Calculated properties

pristine Mo(110), surface Mo atom (bonded to H and 10 Mo, and to S of the adsorbate; 0.1 Å above the adsorbate-free surface's top heavy atom) beside reacted BuSH (split into C4H9S (on Mo) and H (on Mo)), adsorbed at an areal density of 0.89/nm² by r2SCAN on r2SCAN+rVV10 geometries (remark: other products may be lower) => Bader charge of Mo (ground state) 0.34 e, Bader charge of Mo (with the core hole, counting its charge) -0.12 e